Calculated properties

- the reaction Rh(CH2CHCH2)(CO)2* → Rh(CH2CHCH)(CO)2* + H* on Rh(111) precovered with 6.0 NH per nm², 1.01 nm² cell: harmonic transition-state theory on r2SCAN+rVV10//rev-vdW-DF2 (remark: the same calculation in rev-vdW-DF2 missed its lab check on clean surfaces' barriers; the layer rearranges into a higher form than its reference, and a lower one may exist; the slab's lower magnetic state isn't used; may be too fast, as any rise to the separated fragments isn't counted) log10 of the forward rate constant in s⁻¹ (200 °C) 4.3, log10 of the forward rate constant in s⁻¹ (300 °C) 5.8, log10 of the forward rate constant in s⁻¹ (400 °C) 6.8, log10 of the reaction probability per collision from the gas (300 °C, if the layer doesn't block it) 0.0
- elementary step Ru(acac)2(CO)2* → Ru(CH3C(O)CHC(CH2)O)(acac)(CO)2* + H* on Ru(0001) with 15.7 Zn nm⁻² preadsorbed, 1.59 nm² cell, acac: acetylacetonate: harmonic transition-state theory on rev-vdW-DF2 (remark: this method missed its lab check on clean surfaces' barriers; may be too fast, as any rise to the separated fragments isn't counted) log10 of the forward rate constant in s⁻¹ (200 °C) -2.9, log10 of the forward rate constant in s⁻¹ (300 °C) -0.3, log10 of the forward rate constant in s⁻¹ (400 °C) 1.6, log10 of the reaction probability per collision from the gas (300 °C) -14.9
- Ir–CO bond cleavage in adsorbed Ir(CO), giving Ir* + CO*, on Ir(100): harmonic transition-state theory on optB88-vdW//rev-vdW-DF2 (remark: the same calculation in rev-vdW-DF2 missed its lab check on barriers) log10 of the forward rate constant in s⁻¹ (200 °C) 7.5, log10 of the forward rate constant in s⁻¹ (300 °C) 8.3, log10 of the forward rate constant in s⁻¹ (400 °C) 9.0, log10 of the backward rate constant in s⁻¹ (300 °C, per site at unit coverages) 7.7
- ALD surface step MoO2I2* + Zn* → MoO2I* + ZnI* on Mo(110) with 14.3 nm⁻² of preadsorbed Zn, cell cross-section 1.12 nm^2: harmonic transition-state theory on optB88-vdW//rev-vdW-DF2 (remark: the same calculation in rev-vdW-DF2 missed its lab check on clean surfaces' barriers; an adsorbed state may be short-lived; it may split as it lands; no saddle, as the path falls straight to the products; may be too fast, as any rise to the separated fragments isn't counted) log10 of the forward rate constant in s⁻¹ (200 °C, per site at unit coverages) 12.8, log10 of the forward rate constant in s⁻¹ (300 °C, per site at unit coverages) 12.9, log10 of the forward rate constant in s⁻¹ (400 °C, per site at unit coverages) 12.9